NiSi2 (space group Fm-3m), Rh migration by the vacancy mechanism, on Si's site, paired with a vacancy of Si / RPBE on r²SCAN geometries (remark: not checked against measurements; a lower, disordered structure isn't counted; may not be converged with the cell's size) / solute–vacancy binding enthalpy at 0 K (positive when the pair is bound): -0.27 eV
O vacancy with added H near the amorphous La2O3/amorphous SiO2 interface, 2.4 Å into the amorphous La2O3 from interface 1 / HSE06 (remark: one site in one model; this method missed its lab check) / isotropic hyperfine coupling constant A_iso of the 139La nucleus with the most spin density, charge state 0: 136.5 MHz
ordered Hf0.5Zr0.5O2 (space group Pc, #7), Al substitutional on Zr adjacent to a N substitutional on O (Al_Zr–N_O), polar orthorhombic phase, Hf and Zr in alternate (001) planes, charge +1, at a 3-fold site of O, C1 symmetry, local vibrational mode: the only one, mainly a stretch of O-N / r2SCAN / mode kinetic energy fraction on the defect N: 0.49 / normalized kinetic energy distribution (KED) weight in the mode for a neighboring O atom 1.43 Å away from the defect's N: 0.49
polar orthorhombic (Pca21) ZrO2 with La on 6.25% of the cation sites and Nb on 6.25% of the cation sites, clamped to the polar phase's (001) plane at 0% biaxial strain, in its own lowest orientation, one quasi-random Zr28La2Nb2O64 cell / HSE06 on r²SCAN+rVV10 geometries (remark: not checked against measurements) / offset of the highest occupied level from that of the polar Pca2_1 film, aligned at the anions: 0.00 eV / conduction-band-minimum shift from the polar Pca21 film's value, anion-aligned: 0.00 eV
amorphous Ta2O5 surface with an OH density of 4.7 nm⁻², reaction O-H* + O-Ta(NtBu)(NEt2)2* → (O)2Ta(NtBu)(NEt2)* + HNEt2 (later ligand exchange; following O-H* + Ta(NtBu)(NEt2)3 → O-Ta(NtBu)(NEt2)2* + HNEt2; the grafted Ta is bonded to one O of the surface), 1.27 nm² cell / RPBE//r²SCAN+rVV10 (remark: r2SCAN+rVV10 missed its lab check on barriers; may be largely strain; one patch of a glass that a learned potential made; other bonds change too; the starting surface has a lower form) / activation barrier: 0.53 eV / reverse activation energy from the adsorbed products: 0.18 eV / overall activation energy, largest rise from any state to a later one, with desorption included: 0.53 eV
clean InAs(110) surface, reaction Zn(C2H5)2(g) → ZnC2H5* + C2H5* (dissociative adsorption; ZnC2H5 goes to the As atom and C2H5 to the In atom) at two bonded surface atoms (bare In and bare As), 1.57 nm² cell / r²SCAN+rVV10 / zero-point energy correction to the activation energy from the adsorbed state: 0.00 eV / ZPE correction to the apparent activation barrier, measured from the separated reactants: -0.01 eV / ΔE_ZPE of adsorption, prior to reaction: -0.01 eV / ΔZPE of reaction (separated reactants → product): 0.01 eV
amine-functionalized monoclinic HfO2(001) bearing 3.8 bridging NH2 and 3.8 bridging OH groups per square nanometer, F atom (bonded to 2 Hf of the surface) of reacted hexafluorobutadiene (split into C4F5 (on O) and F (on Hf)), coverage 0.95 per nm² / r²SCAN ΔSCF on r²SCAN+rVV10 geometries (remark: not checked against measurements; the surface is metastable, as it has a lower form; other products may be lower) / F 1s binding energy shift with respect to the F–C (1.35 Å) F of the free C4F6 molecule: -4.23 eV / initial-state part of the F 1s shift (relative to F bonded to C in gaseous C4F6, F-C 1.35 Å): -2.32 eV / final-state (screening) part of the F 1s shift (relative to F bonded to C in gaseous C4F6, F-C 1.35 Å): -1.91 eV
Ge monovacancy near the interface between SiO2 and Ge(001), 0.8 Å into the Ge from interface 1, at a site bonded to 2 Ge + 2 O, Fermi level at the VBM of Ge, against Ge / HSE06 (remark: one site in one model; a nearby site is lower; a lower state of another sort isn't counted; includes a wider rearrangement of the stack; not converged with the cell's size; not checked against measurements) / formation energy for a defect charge of -2: 3.27 eV
α-cristobalite SiO2(101) with 4.9 Q³ silanols/nm², O atom (in C2H6GaO3; bonded to 2 O) of the adsorbed product of the step O-GaMe2* + O3 → O-GaMe(OOOMe)* (earlier: GaMe3 binds at O-H and loses Me as CH4), coverage 0.61 per nm² / r²SCAN ΔSCF on r²SCAN+rVV10 geometries (remark: its lab check passed, but had no case like this; the product may have lower forms; less sure, as electrons probably drifted into a level that the hole pulls down) / E_B(O 1s) (adsorbate-free surface E_vac = 0, calibrated to one experimental line): 540.09 eV / O 1s core-level shift with respect to the substrate line: 2.12 eV / O 1s core-level shift from the substrate line (final-state part only): -0.37 eV
S on O's site near the interface of amorphous HfO2 on monolayer MoS2, 5.5 Å into the amorphous HfO2 from interface 2, at a site bonded to 3 Hf / HSE06+D3(BJ) (remark: one site in one model; a metastable level; not converged with the cell's size; its depth differs with its charge; this method missed its lab check) / E_t − E_v (+3/+2), a-HfO2: 1.62 eV / E_C − E_t (+3/+2, a-HfO2): 3.94 eV
amorphous In-Ga oxide (In:Ga = 2:1), H atom (of a hydroxyl; nearest O at 0.979 and 2.02 Å; its O has In at 2.18 Å (which has 6 O), Ga at 2.24 Å (6 O), In at 2.25 Å (6 O)) at interstitial H (charge +1; as a hydroxyl; nearest metals Ga at 2.6 Å, In at 2.7 Å, In at 2.8 Å, In at 2.8 Å and Ga at 3.1 Å) / LAK on r²SCAN geometries (remark: such values missed their lab check, which had only other elements; a learned potential made the glass) / C_Q(²H): 0.252 MHz / asymmetry η_Q of the quadrupole coupling tensor: 0.03
bond-breaking step CH3CH2I* → CH2CH2I* + H* on oxygen-precovered ruthenium (0001), 9.8 O nm⁻², 1.02 nm² cell / RPBE//rev-vdW-DF2 (remark: the barrier may be too high, as the path starts above the reactants' lowest state; the clean surface's value is doubtful) / transition-state energy relative to that on the clean surface, both referenced to the gas phase: 1.83 eV
GaSb-I, H substitutional on Sb (H_Sb), neutral, H relaxed off the site, like an interstitial beside a vacancy / r2SCAN / H displacement from the ideal lattice site: 1.14 Å
near-interface V_Al, SiO2 on the polar faces of Al0.25Ga0.75N, 3.1 Å into the Al0.25Ga0.75N from interface 1, the metal face, (0001), of Al0.25Ga0.75N against SiO2, at a site bonded to 4 N / r2SCAN (remark: one site in one model; one charge is only metastable; the defect moves or rebonds away from this site; a broken-symmetry spin state; the same calculation in HSE06 missed its lab check) / +2/+1 CTL relative to the Al0.25Ga0.75N VBM: -0.12 eV
amorphous SiO2 between Ru(0001) electrodes with 1.1 more O per nm², O atom (bonded to 1 Si at 1.61 Å and 1 Ru at 2.04 Å with an angle of 146°; 2.1 Å from the defect's centre; 2.0 Å into the amorphous SiO2 from the electrode's outer plane) at an O vacancy (3.8 Å into the amorphous SiO2 from the electrode's outer plane) in a stack / LAK ΔSCF on r²SCAN geometries (remark: atoms' shifts narrowly missed their lab check; one small model of the interface; the shift's zero is unsure by a few tenths of an eV) / O 1s core-level shift (CLS) referenced to the average binding energy 3 to 5.5 Å from the metal in amorphous SiO2 with the defect absent: -2.56 eV
sphalerite-type GaN with Li and Ti occupying 2.08% and 4.17% of the cation sublattice, respectively, stress-free, one quasi-random Ga45Ti2LiN48 cell / r²SCAN+rVV10 / volume/cation: 22.71 Å³